Calculated properties

ωB97M-V/SMD//B3LYP-D4 with 12 explicit outer waters and a learned potential's vibrations predicts that the aqueous conversion of [Pb(C4H3O6)(H2O)2]⁻ (square pyramidal, singlet, ligand bound by 1 alcohol O, 1 alcohol OH and 1 carboxyl O, protonated at coordinated alcohol O) to [Pb(C4H3O6)(H2O)2]⁻ (square pyramidal, singlet, ligand bound by 1 alcohol O and 2 carboxyl O, protonated at alcohol O) (ligand, in any protonation state: L-tartrate) (remark: not checked against measurements; unsure by about 10 kJ/mol) has a ΔG° at 25 °C of 4.0 kJ mol⁻¹.
r2SCAN-D4/SMD//B3LYP-D4 with no outer waters predicts that the aqueous conversion of [Bi(C2H3O2)2(H2O)5]⁺ (distorted dodecahedral, singlet, ligand bound by 3 carboxyl O) to [Bi(C2H3O2)2(H2O)4]⁺ (dodecahedral, singlet, ligand bound by 4 carboxyl O) (balanced by liquid water; ligand, in any protonation state: acetate) (remark: not checked against measurements) has a ΔG° at 25 °C of -11.2 kJ mol⁻¹.
ωB97M-V/SMD//B3LYP-D4 with no outer waters predicts that the aqueous conversion of [Ce(H2PO4)2(H2O)6]⁺ (square antiprismatic, doublet, ligand bound by 2 phosphoryl O, protonated at phosphoryl O ×4) to [Ce(H2PO4)2(H2O)5]⁺ (capped trigonal prismatic, doublet, ligand bound by 2 phosphoryl O, protonated at phosphoryl O ×4) (balanced by liquid water; ligand, in any protonation state: phosphate) (remark: not checked against measurements) has a ΔG° at 25 °C of 12.0 kJ mol⁻¹.
ωB97M-V/SMD//B3LYP-D4 with 12 explicit outer waters and a learned potential's vibrations gives the aqueous conversion of [Hf(C4H5NO4)(OH)2(H2O)3] (square antiprismatic, singlet, ligand bound by 1 amine N and 2 carboxyl O) to [Hf(C4H5NO4)(OH)2(H2O)2] (pentagonal bipyramidal, singlet, ligand bound by 1 amine N and 2 carboxyl O) (balanced by liquid water; ligand, in any protonation state: iminodiacetate) (remark: not checked against measurements; unsure by about 10 kJ/mol) a ΔG° at 25 °C of 9.0 kJ mol⁻¹.
LC-ωPBE-D3(BJ)/SMD//B3LYP-D4 with no outer waters gives the aqueous conversion of [Ni(C6H18N4)(H2O)2]²⁺ (octahedral, triplet, ligand bound by 4 amine N) to [Ni(C6H18N4)(H2O)]²⁺ (square pyramidal, triplet, ligand bound by 4 amine N) (balanced by liquid water; ligand, in any protonation state: triethylenetetramine) (remark: not checked against measurements) a ΔG° at 25 °C of 2.4 kJ mol⁻¹.
PBE0-D3(BJ)/SMD//B3LYP-D4 with no outer waters predicts that the aqueous conversion of [Sr(HSO4)(H2O)7]⁺ (square antiprismatic, singlet, ligand bound by 1 sulfuryl O, protonated at sulfuryl O) to [Sr(HSO4)(H2O)6]⁺ (dodecahedral, singlet, ligand bound by 2 sulfuryl O, protonated at sulfuryl O) (balanced by liquid water; ligand, in any protonation state: sulfate) (remark: not checked against measurements) has a ΔG° at 25 °C of 3.7 kJ mol⁻¹.
r2SCAN-D4/SMD//B3LYP-D4 with no outer waters predicts that the aqueous conversion of [Te(HO2)(OH)3] (seesaw, singlet, ligand bound by 1 O, protonated at O) to [Te(HO2)(OH)3(H2O)] (square pyramidal, singlet, ligand bound by 1 O, protonated at O) (balanced by liquid water; ligand, in any protonation state: peroxide) (remark: not checked against measurements) has a ΔG° at 25 °C of 6.3 kJ mol⁻¹.
ωB97M-V/SMD//B3LYP-D4 with no outer waters gives the aqueous conversion of [Ru(C2H7NO)(OH)(H2O)4]⁺ (octahedral, singlet, ligand bound by 1 amine N, protonated at alcohol O) to [Ru(C2H6NO)(H2O)4]⁺ (octahedral, singlet, ligand bound by 1 alcohol O and 1 amine N) (balanced by liquid water; ligand, in any protonation state: ethanolamine) (remark: not checked against measurements) a ΔG° at 25 °C of -9.8 kJ mol⁻¹.
ωB97M-V/SMD//B3LYP-D4 with no outer waters gives the aqueous conversion of [Ti(C2H5NO2)(OH)(H2O)4]²⁺ (octahedral, doublet, ligand bound by 1 carboxyl O, protonated at amine N) to [Ti(C2H4NO2)(H2O)4]²⁺ (octahedral, doublet, ligand bound by 1 amine N and 1 carboxyl O) (balanced by liquid water; ligand, in any protonation state: glycinate) (remark: not checked against measurements) a ΔG° at 25 °C of 17.5 kJ mol⁻¹.
ωB97M-V/SMD//B3LYP-D4 with no outer waters gives the aqueous conversion of [CeF2(H2O)7]²⁺ (tricapped trigonal prismatic, singlet) to [CeF2(H2O)6]²⁺ (dodecahedral, singlet) (balanced by liquid water) (remark: not checked against measurements) a ΔG° at 25 °C of -20.6 kJ mol⁻¹.
PBE0-D3(BJ)/SMD//B3LYP-D4 with no outer waters predicts that the aqueous conversion of [Ir(C3H2O4)(H2O)4]⁺ (octahedral, singlet, ligand bound by 2 carboxyl O) to [Ir(C3H3O4)(OH)(H2O)4]⁺ (octahedral, singlet, ligand bound by 1 carboxyl O, protonated at carboxyl O) (balanced by liquid water; ligand, in any protonation state: malonate) (remark: not checked against measurements) has a ΔG° at 25 °C of 28.0 kJ mol⁻¹.
ωB97M-V/SMD//B3LYP-D4 with 12 explicit outer waters and a learned potential's vibrations predicts that the aqueous conversion of [TeO3]²⁻ (trigonal pyramidal, singlet) to [TeO2(OH)2]²⁻ (seesaw, singlet) (atom balance closed with H2O(liq)) (remark: not checked against measurements; unsure by about 10 kJ/mol) has a ΔG° at 25 °C of 11.0 kJ mol⁻¹.
ωB97M-V/SMD//B3LYP-D4 with no outer waters gives the aqueous conversion of [Mn(C2H5O7P2)(H2O)4]⁻ (octahedral, sextet, ligand bound by 2 phosphoryl O, protonated at alcohol O and phosphoryl O) to [Mn(C2H5O7P2)(H2O)2]⁻ (square pyramidal, sextet, ligand bound by 3 phosphoryl O, protonated at alcohol O and phosphoryl O) (balanced by liquid water; ligand, in any protonation state: 1-hydroxyethane-1,1-diphosphonate) (remark: not checked against measurements) a ΔG° at 25 °C of 14.1 kJ mol⁻¹.
r2SCAN-D4/SMD//B3LYP-D4 with no outer waters gives the aqueous conversion of [Co(NO3)(OH)(H2O)4]⁺ (octahedral, singlet, ligand bound by 1 O) to [Co(NO3)(OH)(H2O)4]⁺ (octahedral, quintet, ligand bound by 1 O) (ligand, in any protonation state: nitrate) (remark: not checked against measurements; a closed shell was kept, though an open one is lower) a ΔG° at 25 °C of 3.0 kJ mol⁻¹.
ωB97M-V/SMD//B3LYP-D4 with no outer waters predicts that the aqueous conversion of [Pd(SO4)2(H2O)2]²⁻ (square planar, singlet, ligand bound by 2 sulfuryl O) to [Pd(SO4)2]²⁻ (square planar, singlet, ligand bound by 4 sulfuryl O) (balanced by liquid water; ligand, in any protonation state: sulfate) (remark: not checked against measurements) has a ΔG° at 25 °C of -5.4 kJ mol⁻¹.
LC-ωPBE-D3(BJ)/SMD//B3LYP-D4 with no outer waters gives the aqueous conversion of [V(C2O4)(H2O)4]⁺ (octahedral, triplet, ligand bound by 2 carboxyl O) to [V(C2O4)(H2O)5]⁺ (capped trigonal prismatic, triplet, ligand bound by 2 carboxyl O) (balanced by liquid water; ligand, in any protonation state: oxalate) (remark: not checked against measurements) a ΔG° at 25 °C of 24.0 kJ mol⁻¹.
r2SCAN-D4/SMD//B3LYP-D4 with no outer waters predicts that the aqueous conversion of [Au(C2H6NO)(H2O)2]²⁺ (square planar, singlet, ligand bound by 1 alcohol O and 1 amine N) to [Au(C2H7NO)(OH)(H2O)]²⁺ (square planar, singlet, ligand bound by 1 alcohol OH and 1 amine N, protonated at coordinated alcohol O) (balanced by liquid water; ligand, in any protonation state: ethanolamine) (remark: not checked against measurements) has a ΔG° at 25 °C of 7.0 kJ mol⁻¹.
PBE0-D3(BJ)/SMD//B3LYP-D4 with no outer waters gives the aqueous conversion of [Cd(C6H4O2)2(H2O)2]²⁻ (distorted trigonal bipyramidal, singlet, ligand bound by 3 phenolic O) to [Cd(C6H4O2)(C6H5O2)(OH)]²⁻ (tetrahedral, singlet, ligand bound by 3 phenolic O, protonated at phenolic O) (balanced by liquid water; ligand, in any protonation state: catecholate) (remark: not checked against measurements) a ΔG° at 25 °C of -2.8 kJ mol⁻¹.
ωB97M-V/SMD//B3LYP-D4 with no outer waters gives the aqueous conversion of [WO2(C3H3O4)2(H2O)] (distorted octahedral, singlet, ligand bound by 3 carboxyl O, protonated at carboxyl O ×2) to [WO2(C3H3O4)(C3H4O4)(OH)] (octahedral, singlet, ligand bound by 3 carboxyl O, protonated at carboxyl O ×3) (balanced by liquid water; ligand, in any protonation state: malonate) (remark: not checked against measurements) a ΔG° at 25 °C of -10.5 kJ mol⁻¹.
LC-ωPBE-D3(BJ)/SMD//B3LYP-D4 with no outer waters predicts that the aqueous conversion of [Hf(C2O4)2(OH)(H2O)2]⁻ (pentagonal bipyramidal, singlet, ligand bound by 4 carboxyl O) to [Hf(C2O4)2(OH)(H2O)3]⁻ (dodecahedral, singlet, ligand bound by 4 carboxyl O) (balanced by liquid water; ligand, in any protonation state: oxalate) (remark: not checked against measurements) has a ΔG° at 25 °C of 29.8 kJ mol⁻¹.
ωB97M-V/SMD//B3LYP-D4 with no outer waters gives the aqueous conversion of [Cr(SO4)(OH)(H2O)4] (octahedral, quartet, ligand bound by 1 sulfuryl O) to [Cr(SO4)(OH)(H2O)3] (octahedral, quartet, ligand bound by 2 sulfuryl O) (balanced by liquid water; ligand, in any protonation state: sulfate) (remark: not checked against measurements) a ΔG° at 25 °C of 10.0 kJ mol⁻¹.
r2SCAN-D4/SMD//B3LYP-D4 with no outer waters gives the aqueous conversion of [VF3(OH)(H2O)2]⁻ (distorted octahedral, triplet) to [VF3(OH)(H2O)]⁻ (trigonal bipyramidal, triplet) (atom balance closed with H2O(liq)) (remark: not checked against measurements) a ΔG° at 25 °C of -5.6 kJ mol⁻¹.
ωB97M-V/SMD//B3LYP-D4 with no outer waters predicts that the aqueous conversion of [Ce(CH3O3S)(H2O)8]²⁺ (tricapped trigonal prismatic, doublet, ligand bound by 1 sulfuryl O) to [Ce(CH3O3S)(H2O)7]²⁺ (tricapped trigonal prismatic, doublet, ligand bound by 2 sulfuryl O) (balanced by liquid water; ligand, in any protonation state: methanesulfonate) (remark: not checked against measurements) has a ΔG° at 25 °C of -3.4 kJ mol⁻¹.
ωB97M-V/SMD//B3LYP-D4 with no outer waters predicts that the aqueous conversion of [Co(CH2N5)(OH)(H2O)4]⁺ (octahedral, singlet, ligand bound by 1 ring N) to [Co(CH3N5)(OH)2(H2O)3]⁺ (octahedral, singlet, ligand bound by 1 ring N, protonated at ring N) (balanced by liquid water; ligand, in any protonation state: 5-aminotetrazolate) (remark: not checked against measurements; a structure keeps a stray imaginary mode) has a ΔG° at 25 °C of 2.5 kJ mol⁻¹.
LC-ωPBE-D3(BJ)/SMD//B3LYP-D4 with no outer waters predicts that the aqueous conversion of [Ce(C3H6NO2)(H2O)7]²⁺ (capped square antiprismatic, doublet, ligand bound by 1 amine N and 1 carboxyl O) to [Ce(C3H6NO2)(H2O)7]²⁺ (dodecahedral, doublet, ligand bound by 1 carboxyl O) (ligand, in any protonation state: L-alaninate) (remark: not checked against measurements) has a ΔG° at 25 °C of 13.7 kJ mol⁻¹.
ωB97M-V/SMD//B3LYP-D4 with no outer waters gives the aqueous conversion of [Zr(C2H3O2)(OH)(H2O)5]²⁺ (dodecahedral, singlet, ligand bound by 2 carboxyl O) to [Zr(C2H3O2)(OH)(H2O)6]²⁺ (dodecahedral, singlet, ligand bound by 1 carboxyl O) (balanced by liquid water; ligand, in any protonation state: acetate) (remark: not checked against measurements) a ΔG° at 25 °C of 21.4 kJ mol⁻¹.
LC-ωPBE-D3(BJ)/SMD//B3LYP-D4 with no outer waters predicts that the aqueous conversion of [Ru(HO2)2(H2O)4]²⁺ (octahedral, triplet, ligand bound by 2 O, protonated at O ×2) to [Ru(HO2)2(H2O)4]²⁺ (octahedral, singlet, ligand bound by 2 O, protonated at O ×2) (ligand, in any protonation state: peroxide) (remark: not checked against measurements; a ligand is largely a radical, so the oxidation state is only formal) has a ΔG° at 25 °C of -5.8 kJ mol⁻¹.
PBE0-D3(BJ)/SMD//B3LYP-D4 with no outer waters predicts that the aqueous conversion of [RuO2(C2O4)(H2O)] (trigonal bipyramidal, triplet, ligand bound by 2 carboxyl O) to [RuO(C2O4)(OH)2] (square pyramidal, singlet, ligand bound by 2 carboxyl O) (balanced by liquid water; ligand, in any protonation state: oxalate) (remark: not checked against measurements) has a ΔG° at 25 °C of -5.3 kJ mol⁻¹.
LC-ωPBE-D3(BJ)/SMD//B3LYP-D4 with no outer waters predicts that the aqueous conversion of [As(C2H4NO2)2(OH)] (seesaw, singlet, ligand bound by 2 amine N and 1 carboxyl O) to [AsO(C2H4NO2)(C2H5NO2)] (seesaw, singlet, ligand bound by 1 amine N and 2 carboxyl O, protonated at amine N) (balanced by liquid water; ligand, in any protonation state: glycinate) (remark: not checked against measurements) has a ΔG° at 25 °C of -6.6 kJ mol⁻¹.
ωB97M-V/SMD//B3LYP-D4 with no outer waters predicts that the aqueous conversion of [Cd(C2H7NO)(OH)(H2O)4]⁺ (octahedral, singlet, ligand bound by 1 amine N, protonated at alcohol O) to [Cd(C2H7NO)(OH)(H2O)]⁺ (tetrahedral, singlet, ligand bound by 1 alcohol OH and 1 amine N, protonated at coordinated alcohol O) (balanced by liquid water; ligand, in any protonation state: ethanolamine) (remark: not checked against measurements) has a ΔG° at 25 °C of -8.7 kJ mol⁻¹.
ωB97M-V/SMD//B3LYP-D4 with 12 explicit outer waters and a learned potential's vibrations gives the aqueous conversion of [Ge(C9H6NO)(OH)3] (trigonal bipyramidal, singlet, ligand bound by 1 phenolic O and 1 ring N) to [Ge(C9H6NO)(OH)3(H2O)] (octahedral, singlet, ligand bound by 1 phenolic O and 1 ring N) (balanced by liquid water; ligand, in any protonation state: 8-hydroxyquinolinate) (remark: not checked against measurements; unsure by about 10 kJ/mol) a ΔG° at 25 °C of 9.0 kJ mol⁻¹.
LC-ωPBE-D3(BJ)/SMD//B3LYP-D4 with no outer waters gives the aqueous conversion of [Pt(SO4)(OH)2(H2O)3] (octahedral, singlet, ligand bound by 1 sulfuryl O) to [Pt(HSO4)(OH)3(H2O)2] (octahedral, singlet, ligand bound by 1 sulfuryl O, protonated at sulfuryl O) (balanced by liquid water; ligand, in any protonation state: sulfate) (remark: not checked against measurements) a ΔG° at 25 °C of 3.3 kJ mol⁻¹.